formula; symmetry; case; functional; remark; result
lutetium monosilicide; Cmcm; interstitial Si (Siᵢ), interstitial void site, not a split interstitial, lowest-energy configuration found; PBEsol + dilute-defect thermodynamics; not checked against measurements; "apparent defect formation energy at 300 °C, stoichiometric composition 3.11 eV; apparent defect formation energy at 300 °C, 0.2 at.% excess Lu 5.38 eV; apparent defect formation energy at 300 °C, 0.2 at.% excess Si 1.84 eV"
titanium trialuminide; I4/mmm; interstitial Al (Alᵢ), two Al atoms sharing one Al site, pair axis roughly ∥ ⟨001⟩, TiAl3 prototype (tI8); PBEsol + dilute-defect thermodynamics; not checked against measurements; "apparent defect formation energy at 300 °C, stoichiometric composition 2.33 eV; apparent defect formation energy at 300 °C, 0.2 at.% excess Al 2.01 eV; apparent defect formation energy at 300 °C, 0.2 at.% excess Ti 2.65 eV"
Os₂Al₃; I4/mmm; interstitial Os (Osᵢ), interstitial void site, not a split interstitial, lowest-energy configuration found; RPBE + dilute-defect thermodynamics; "not checked against measurements; uses lower magnetic states in which it wasn't relaxed"; "apparent defect formation energy at 300 °C, stoichiometric composition 6.41 eV; apparent defect formation energy at 300 °C, 0.2 at.% excess Al 7.18 eV; apparent defect formation energy at 300 °C, 0.2 at.% excess Os 5.63 eV"
Al₃Lu; Pm3̄m; vacant Lu site (VLu); r2SCAN + dilute-defect thermodynamics; this method missed its lab check on diffusion in compounds; "apparent defect formation energy at 300 °C, stoichiometric composition 1.31 eV; apparent defect formation energy at 300 °C, 0.2 at.% excess Al 0.01 eV; apparent defect formation energy at 300 °C, 0.2 at.% excess Lu 3.00 eV"
Re₂Al; I4/mmm; Al on the Re site (AlRe); RPBE + dilute-defect thermodynamics; not checked against measurements; "apparent defect formation energy at 300 °C, stoichiometric composition 1.33 eV; apparent defect formation energy at 300 °C, 0.2 at.% excess Al 0.00 eV; apparent defect formation energy at 300 °C, 0.2 at.% excess Re 2.65 eV"
trimolybdenum silicide; Pm3̄n; Mo_Si–Si_i defect pair, lowest-energy structure identified; PBEsol + dilute-defect thermodynamics; not checked against measurements; "apparent defect formation energy at 300 °C, stoichiometric composition 7.55 eV; apparent defect formation energy at 300 °C, 0.2 at.% excess Mo 7.10 eV; apparent defect formation energy at 300 °C, 0.2 at.% excess Si 8.01 eV"
ditantalum silicide; I4/mcm; Ta on the Si site (TaSi); PBEsol + dilute-defect thermodynamics; not checked against measurements; "apparent defect formation energy at 300 °C, stoichiometric composition 3.30 eV; apparent defect formation energy at 300 °C, 0.2 at.% excess Si 5.80 eV; apparent defect formation energy at 300 °C, 0.2 at.% excess Ta 0.00 eV"
tantalum disilicide; P6₂22; vacant Si site (VSi); RPBE + dilute-defect thermodynamics; the same calculation in r2SCAN missed its lab check on diffusion in compounds; "apparent defect formation energy at 300 °C, stoichiometric composition 1.77 eV; apparent defect formation energy at 300 °C, 0.2 at.% excess Si 2.66 eV; apparent defect formation energy at 300 °C, 0.2 at.% excess Ta 0.75 eV"
Al3Hf; I4/mmm; Al vacancy, site of multiplicity 2 and symmetry 4/mmm, D022 structure; r2SCAN + dilute-defect thermodynamics; this method missed its lab check on diffusion in compounds; "apparent defect formation energy at 300 °C, stoichiometric composition 2.15 eV; apparent defect formation energy at 300 °C, 0.2 at.% excess Al 2.73 eV; apparent defect formation energy at 300 °C, 0.2 at.% excess Hf 1.91 eV"
W5Si3; I4/mcm; W on Si's site, site of multiplicity 8 and symmetry m.2m; PBEsol + dilute-defect thermodynamics; not checked against measurements; "apparent defect formation energy at 300 °C, stoichiometric composition 0.58 eV; apparent defect formation energy at 300 °C, 0.2 at.% excess Si 2.09 eV; apparent defect formation energy at 300 °C, 0.2 at.% excess W 0.00 eV"
hafnium disilicide; Cmcm; interstitial Hf (Hfᵢ), interstitial void site, not a split interstitial, lowest-energy configuration found; PBEsol + dilute-defect thermodynamics; not checked against measurements; "apparent defect formation energy at 300 °C, stoichiometric composition 6.23 eV; apparent defect formation energy at 300 °C, 0.2 at.% excess Hf 4.58 eV; apparent defect formation energy at 300 °C, 0.2 at.% excess Si 7.06 eV"
Al₅W; P6₃22; vacant W site (VW); RPBE + dilute-defect thermodynamics; the same calculation in r2SCAN missed its lab check on diffusion in compounds; "apparent defect formation energy at 300 °C, stoichiometric composition 1.82 eV; apparent defect formation energy at 300 °C, 0.2 at.% excess Al 0.74 eV; apparent defect formation energy at 300 °C, 0.2 at.% excess W 3.20 eV"
zirconium disilicide; Cmcm; Si on the Zr site (SiZr); r2SCAN + dilute-defect thermodynamics; not checked against measurements; "apparent defect formation energy at 300 °C, stoichiometric composition 1.81 eV; apparent defect formation energy at 300 °C, 0.2 at.% excess Si 0.15 eV; apparent defect formation energy at 300 °C, 0.2 at.% excess Zr 5.10 eV"
hafnium monosilicide; Pnma; interstitial Hf (Hfᵢ), (Hf-Hf)_Hf split interstitial, lowest-energy form found; r2SCAN + dilute-defect thermodynamics; not checked against measurements; "apparent defect formation energy at 300 °C, stoichiometric composition 9.44 eV; apparent defect formation energy at 300 °C, 0.2 at.% excess Hf 7.18 eV; apparent defect formation energy at 300 °C, 0.2 at.% excess Si 11.16 eV"
titanium disilicide; Cmcm; vacant Si site (VSi), 4-fold Wyckoff position with m2m site symmetry, lowest form of this kind found; PBEsol + dilute-defect thermodynamics; the same calculation in r2SCAN missed its lab check on diffusion in compounds; "apparent defect formation energy at 300 °C, stoichiometric composition 1.04 eV; apparent defect formation energy at 300 °C, 0.2 at.% excess Si 1.57 eV; apparent defect formation energy at 300 °C, 0.2 at.% excess Ti 0.29 eV"
Ni2Si; Pnma; interstitial Ni, Ni-Ni dumbbell on Ni's site, oriented about ⟨010⟩; PBEsol + dilute-defect thermodynamics; not checked against measurements; "apparent defect formation energy at 300 °C, stoichiometric composition 3.42 eV; apparent defect formation energy at 300 °C, 0.2 at.% excess Ni 3.12 eV; apparent defect formation energy at 300 °C, 0.2 at.% excess Si 4.22 eV"